Crystal & Case & Theory & Remark & Proportion of the band due to the named motion [%] \\
\hline
hydroxylated (101) face of α-cristobalite SiO$_{2}$ with 4.9 OH nm⁻² present as single silanols & band of the rock of CH3 bonded to Al (mixed with the motion of the slab's own bonds; 3 modes per cell) at the reacting site after the step O-SiMe3* + AlMe3 → O-AlMe2* + SiMe4 (earlier: SiMe3(NMe2) binds at O-H and loses NMe2 as HNMe2), 1.6 nm² cell & r2SCAN+rVV10 & the product may have lower forms; less sure, as it couples to atoms that were held & 53 \\
hydroxylated monoclinic HfO2(-111), with 2.3 terminal OH and 2.3 bridging OH per nm² & band of the bend of OH bonded to two Hf (mixed with the bend of CH bonded to two C and Hf; one mode per cell) at the reacting site after the step O-H* + HfCp2Cl2 → O-Hf(C5H5)2Cl* + HCl, 1.3 nm² cell & r2SCAN+rVV10 & the product may have lower forms & 80 \\
Ru(0001) with hcp-site O at one-quarter-monolayer coverage in a (2×2) arrangement & band of the rock of CH3 bonded to N (mixed with the antisymmetric N-C stretch of CH3 bonded to N; the lower in wavenumber of 2 such; 12 modes per cell) at the reacting site after the step Ti(NMe2)4 → Ti(NMe2)3* + NMe2*, 1.0 nm² cell & r2SCAN+rVV10 & the product may have lower forms & 79 \\
bare Mo(110) & band of the symmetric stretch of H bonded to Mo and Si (mixed with the antisymmetric stretch of H bonded to Mo and Si; one mode per cell) at the reacting site before the step SiH2* → SiH* + H* (earlier: SiH4 dissociates at its bond to H, then the fragment gives H to the face), 1.1 nm² cell & r2SCAN+rVV10 & - & 67 \\
AlN(10-10) surface with each top-layer Al capped by one NH$_{2}$ and each top-layer N by one H & band of the Hf-N stretch of NH bonded to Al and Hf (one mode per cell) at the reacting site after the step N-H* + N-Hf(NH2)3* → (N)2Hf(NH2)2* + NH3 (earlier: HfCl4 binds at N-H and loses Cl as HCl, then NH3 replaces the grafted group's Cl with NH2, releasing HCl (three times)), 0.9 nm² cell & r2SCAN+rVV10 & the product may have lower forms; less sure, as it couples to atoms that were held & 46 \\
bare InAs(110) & band of the rock of CH3 bonded to Si (mixed with the antisymmetric Si-C stretch of CH3 bonded to Si; the 3rd highest in wavenumber of 3 such; 2 modes per cell) at the reacting site after the step SiMe3(NMe2) → SiMe3* + NMe2*, 1.6 nm² cell & r2SCAN+rVV10 & the product may have lower forms & 73 \\
Si(100)-(2×1), with one NH2 and one H on each dimer, and every NH2 on the same side of the row & band of the rock of NH2 bonded to Hf and Si (mixed with the twist of NH2 bonded to Hf and Si; one mode per cell) at the reacting site after the step N-H* + Hf(NEtMe)4 → N-Hf(NEtMe)3* + HNEtMe, 1.2 nm² cell & r2SCAN+rVV10 & the product may have lower forms & 67 \\
amorphous InGaZnO$_{4}$ with 6.9 OH/nm² & band of the skeletal bend at Al bonded to two Cl and two O (mixed with the Al-Cl stretch of Cl bonded to Al and In; Zn-O stretch of O bonded to Al and two Zn; one mode per cell) at the reacting site before the step O-AlCl2* + H2O → O-AlCl(OH)* + HCl (earlier: AlCl3 monomer binds at O-H and loses Cl as HCl), 1.2 nm² cell & r2SCAN+rVV10 & one small patch, and a learned potential made the glass; less sure, as it couples to atoms that were held & 26 \\